DFT results

Pb3Bi2S6 [C2/m], (010) surface, ending in Pb3Bi2S6 over Pb3Bi2S6; r2SCAN+rVV10; outward relaxation of surface Bi atoms relative to the slab center -0.16 angstrom
Ni3In2S2 [R-3m], (0001) surface, ending in In over S; r²SCAN; workfunction 4.58 eV